DFT results

the reaction Ru(C6H6)(chd)* → Ru(C6H6)* + chd* on Ru(0001), chd: 1,3-cyclohexadiene | harmonic transition-state theory on rev-vdW-DF2 (remark: this method missed its lab check on barriers; the path may rise further; only an estimate, as no saddle converged) | log₁₀ of the forward rate constant kf (s⁻¹) at 200 °C: -1.3 | log₁₀ of the forward rate constant kf (s⁻¹) at 300 °C: 1.2 | log₁₀ of the forward rate constant kf (s⁻¹) at 400 °C: 2.9 | log10 of the backward rate constant in site⁻¹ s⁻¹ at 300 °C and unit coverages: -18.9 | log₁₀ of the surface reaction probability per collision from the gas phase at 300 °C: -1.0
Al(CH₃)Cl₂* → AlCl₂* + CH₃* on Al-terminated Al₃Ta(110) | harmonic transition-state theory on optB88-vdW//rev-vdW-DF2 (remark: the same calculation in rev-vdW-DF2 missed its lab check on barriers; the saddle has no imaginary mode on a rigid slab) | log₁₀ of the forward rate constant kf (s⁻¹) at 200 °C: 3.3 | log₁₀ of the forward rate constant kf (s⁻¹) at 300 °C: 4.9 | log₁₀ of the forward rate constant kf (s⁻¹) at 400 °C: 6.1 | log10 of the backward rate constant in site⁻¹ s⁻¹ at 300 °C and unit coverages: 9.7 | log₁₀ of the surface reaction probability per collision from the gas phase at 300 °C: 0.0
reaction H2* + F* → HF* + H* on Si-terminated C49-TiSi2(021) (axes a < c < b) | harmonic transition-state theory on RPBE//rev-vdW-DF2 | log10 of the forward rate constant in site⁻¹ s⁻¹ at 200 °C and unit coverages: -4.8 | log10 of the forward rate constant in site⁻¹ s⁻¹ at 300 °C and unit coverages: -2.3 | log10 of the forward rate constant in site⁻¹ s⁻¹ at 400 °C and unit coverages: -0.6 | log10 of the backward rate constant in site⁻¹ s⁻¹ at 300 °C and unit coverages: 6.1
the reaction Ta(CH3)2Cl2* → Ta(CH3)2Cl* + Cl* on Si-terminated TaSi2(10-12) | harmonic transition-state theory on r²SCAN+rVV10//rev-vdW-DF2 (remark: the same calculation in rev-vdW-DF2 missed its lab check on barriers; the surface itself rearranges) | log₁₀ of the forward rate constant kf (s⁻¹) at 200 °C: 6.6 | log₁₀ of the forward rate constant kf (s⁻¹) at 300 °C: 7.6 | log₁₀ of the forward rate constant kf (s⁻¹) at 400 °C: 8.3 | log10 of the backward rate constant in site⁻¹ s⁻¹ at 300 °C and unit coverages: 0.4
the reaction BBr3* → BBr2* + Br* on W(110) | harmonic transition-state theory on r²SCAN+rVV10//rev-vdW-DF2 (remark: the same calculation in rev-vdW-DF2 missed its lab check on barriers; the saddle is mainly another motion than the bond's breaking) | log₁₀ of the forward rate constant kf (s⁻¹) at 200 °C: 11.4 | log₁₀ of the forward rate constant kf (s⁻¹) at 300 °C: 11.6 | log₁₀ of the forward rate constant kf (s⁻¹) at 400 °C: 11.7 | log10 of the backward rate constant in site⁻¹ s⁻¹ at 300 °C and unit coverages: -16.9 | log₁₀ of the surface reaction probability per collision from the gas phase at 300 °C: 0.0
CH₃C(CH)CH₂* → CH₃C(C)CH₂* + H* on the Al-terminated RuAl(100) surface | harmonic transition-state theory on optB88-vdW//rev-vdW-DF2 (remark: the same calculation in rev-vdW-DF2 missed its lab check on barriers) | log₁₀ of the forward rate constant kf (s⁻¹) at 200 °C: 2.3 | log₁₀ of the forward rate constant kf (s⁻¹) at 300 °C: 4.2 | log₁₀ of the forward rate constant kf (s⁻¹) at 400 °C: 5.4 | log10 of the backward rate constant in site⁻¹ s⁻¹ at 300 °C and unit coverages: 6.8
Ti(C₂H₅)F₃* → TiF₃* + C₂H₅* on Al-terminated Al₃Ti(110) | harmonic transition-state theory on RPBE//rev-vdW-DF2 | log₁₀ of the forward rate constant kf (s⁻¹) at 200 °C: 5.1 | log₁₀ of the forward rate constant kf (s⁻¹) at 300 °C: 6.7 | log₁₀ of the forward rate constant kf (s⁻¹) at 400 °C: 7.8 | log10 of the backward rate constant in site⁻¹ s⁻¹ at 300 °C and unit coverages: 8.7
reaction RhCp(CO)2* → Rh(cyclo[CCHCHCHCH])(CO)2* + H* on Rh(111) precovered with 5.1 H per nm², 1.57 nm² cell | harmonic transition-state theory on rev-vdW-DF2 (remark: this method missed its lab check on clean surfaces' barriers; may be too fast, as any rise to the separated fragments isn't counted) | log₁₀ of the forward rate constant kf (s⁻¹) at 200 °C: 8.0 | log₁₀ of the forward rate constant kf (s⁻¹) at 300 °C: 8.7 | log₁₀ of the forward rate constant kf (s⁻¹) at 400 °C: 9.2 | log10 of the unblocked reaction probability per gas-surface encounter at 300 °C (no blocking by the layer): 0.0